Computed values

At the r2SCAN+rVV10//rev-vdW-DF2 level, Ru(CH2C(CH)CH2) adsorbed on Ru(0001) precovered with 11.8 O per nm² (1.02 nm² cell) (remark: the same calculation in rev-vdW-DF2 missed its lab check on clean surfaces; it binds differently on the clean surface) shows a shift in adsorption energy vs. the clean surface (positive if weaker) of 2.23 eV.